Computed values

| Formula | Symmetry | Functional | Average volume per atom [Å³/atom] |
|---|---|---|---|
| monoclinic GeV2S5 | C2 | r2SCAN+rVV10 | 20.6 |